At the r2SCANh level, Zn₈ZrSi₇Sb₄As₁₂ (space group P1, #1) shows a magnetic moment of 0.00 μB/atom.